Computed values

SiO2/Si(001) under 1.5% biaxial compressive strain, Si atom (bonded to 4 Si at 2.32 to 2.34 Å; 2.8 Å from the defect's centre; 7.7 Å into the Si from the interface) at interstitial H (charge +1; 8.1 Å into the Si from the interface) in a stack by r2SCAN ΔSCF on HSE06 geometries (remark: atoms' shifts narrowly missed their lab check; one small model of the interface; the frozen core made Si's shifts 12% too large in test molecules) => Si 2p CLS vs. the average BE inside defect-free Si 0.34 eV
nitrided SiO2 on the polar faces of 4H-SiC, Si atom (bonded to 1 O at 1.65 Å and 3 C at 1.87 to 1.88 Å; 0.7 Å into the 4H-SiC from the interface at the Si face (0001) of 4H-SiC) in a stack by HSE06 ΔSCF (remark: atoms' shifts narrowly missed their lab check; one small model of the interface; the frozen core made Si's shifts 12% too large in test molecules) => ΔEB(Si 2p) referenced to the average line position inside the 4H-SiC layer 0.50 eV